Simulation summary

| Compound | Case | Theory | Remark | net Bader charge of the iridium atom in the ground state [e] | Q_Bader of Ir (final state, incl. core-hole charge) [e] |
|---|---|---|---|---|---|
| bare Ir(111) slab | surface Ir atom (bonded to H and 9 Ir, and to C of the adsorbate; 0.1 Å above the adsorbate-free surface's top heavy atom) beside intact adsorbed (1,3-cyclohexadiene)(methylcyclopentadienyl)iridium, coverage = 0.98/nm2 | r2SCAN on r2SCAN+rVV10 geometries | partly dissociated, with a bond stretched by over 18% | -0.02 | -0.17 |